First-principles data

| Compound | Case | Method | Remark | Result |
|---|---|---|---|---|
| Al2O3/GaN(0001) | Ga vacancy (charge +3; 6.1 Å into the GaN from the interface at the Ga face (0001) of GaN; nearest its centre are N at 0.2 Å, N at 1.6 Å and N at 1.6 Å) in a stack | PBEsol on HSE06 geometries | atoms' shifts narrowly missed their lab check; one small model of the interface; the glass has partly ordered; atoms move off their sites | initial-state Ga 2p binding-energy shift caused by the defect (mean over 2 atoms 3.1 Å from the defect's centre, the highest in value of 3 sorts there) 1.14 eV; defect-induced initial-state Ga 2p binding-energy shift averaged over 2 atoms 3.2 Å from the defect center (lower-valued of 2 site types at that distance) 0.84 eV; defect-induced ΔE_B(Ga 2p) (initial state, one atom 3.2 Å from the defect center, higher of 2 distinct values there) 0.93 eV; initial-state N 1s binding energy shift due to the defect, for a single atom 3.2 Å from the defect centre 0.62 eV; mean defect-induced chemical shift of the gallium 2p binding energy (initial state, 2 atoms at 3.5 Å from the defect centre) 1.68 eV; initial-state N 1s binding energy shift due to the defect, for a single atom 3.7 Å from the defect centre 1.18 eV |
| fully strained Al0.25Ga0.75N on (0001) GaN | N vacancy (charge -1; 1.0 Å into the Al0.25Ga0.75N from the interface at the Ga face (0001) of GaN; nearest its centre are Ga at 1.8 Å, Ga at 1.8 Å and Ga at 1.8 Å) in a stack | PBEsol on HSE06 geometries | atoms' shifts narrowly missed their lab check; one small model of the interface; the alloy is an ordered stand-in | mean defect-induced chemical shift of the gallium 2p binding energy (initial state, 4 atoms at 1.8 Å from the defect centre) -0.29 eV; initial-state N 1s binding energy shift due to the defect, for a single atom 3.0 Å from the defect centre -0.19 eV; mean defect-induced chemical shift of the nitrogen 1s binding energy (initial state, 4 atoms at 3.1 Å from the defect centre) -0.24 eV; initial-state Al 2p binding energy shift due to the defect, for a single atom 3.2 Å from the defect centre -0.35 eV; mean defect-induced chemical shift of the nitrogen 1s binding energy (initial state, 2 atoms at 3.2 Å from the defect centre) -0.46 eV; defect-induced N 1s core-level binding energy shift (initial-state approximation, single atom at 3.3 Å from the defect centre, lower-valued of 2 groups there) -0.64 eV |
| Al2O3/GaAs(001) stack (Ga-terminated substrate) | Ga dangling bond (backed by two As and one O) (charge +1; 1.1 Å into the GaAs from the interface; nearest its centre are Ga at 0.0 Å, O at 1.9 Å and As at 2.3 Å) in a stack | PBEsol on HSE06 geometries | atoms' shifts narrowly missed their lab check; one small model of the interface | initial-state Ga 2p binding energy shift due to the defect, for a single atom 0.0 Å from the defect centre 0.99 eV; initial-state O 1s binding energy shift due to the defect, for a single atom 1.9 Å from the defect centre 0.61 eV; initial-state As 3d binding energy shift due to the defect, for a single atom 2.3 Å from the defect centre 0.46 eV; initial-state As 3d binding energy shift due to the defect, for a single atom 2.4 Å from the defect centre 0.53 eV; initial-state Al 2p binding energy shift due to the defect, for a single atom 3.2 Å from the defect centre 0.39 eV; initial-state Ga 2p binding energy shift due to the defect, for a single atom 3.2 Å from the defect centre 0.28 eV |
| SiO2 on GaN(1-100) | O vacancy (charge 0; 1.4 Å into the amorphous SiO2 from the interface; nearest its centre are Si at 1.4 Å, Si at 1.4 Å and O at 2.2 Å) in a stack | PBEsol on HSE06 geometries | atoms' shifts narrowly missed their lab check; one small model of the interface | initial-state Ga 2p binding energy shift due to the defect, for a single atom 3.4 Å from the defect centre -0.03 eV; initial-state O 1s binding energy shift due to the defect, for a single atom 3.5 Å from the defect centre 0.05 eV; initial-state Ga 2p binding energy shift due to the defect, for a single atom 3.7 Å from the defect centre 0.00 eV; initial-state Ga 2p binding energy shift due to the defect, for a single atom 3.8 Å from the defect centre -0.02 eV; initial-state N 1s binding energy shift due to the defect, for a single atom 3.9 Å from the defect centre -0.07 eV |